{"compound": "wurtz-kesterite ZnCu2SiS4", "system": "Cu-site Pb (PbCu) (site 2 of 2), on 1 of 8 sublattice sites", "method": "HSE", "substitutional energy [eV]": 2.93}
{"compound": "monoclinic V5Ti", "space_group": "C2/m", "system": "Ti-site Hf (Hf_Ti), on 1 of 4 sublattice sites", "method": "MS-PBEl", "density of states within about 0.4 eV of the Fermi energy [states/eV per atom]": 1.554}